Computed values

When orthorhombic Cs2Ca2H2Cl3F (Fmmm) is calculated with PET-MAD-S 1.6 (machine-learned potential) (remark: doubtful: the cell and its end members may not have kept one structure), the E_mix (ref. CsCaHF2 and CsCaHCl2, both P4/mmm) is 25.29 meV per atom.